DFT results

With r2SCAN, we obtain for tetragonal Pd4CuAg4 (I4/mmm) (remark: metallic, and in good metals electrons carry most of the heat) a bulk over shear modulus of 3.15, a longitudinal sound speed of 4.30 km/s, a transverse sound speed of 2.03 km/s, a mean sound speed of 2.28 km/s, a Debye temperature of 273 K and a minimum lattice thermal conductivity of 0.75 W/(m K).

With r2SCAN, we obtain for monoclinic TaW8Mo3 (C2/m) an energy of formation of -0.03 eV/atom.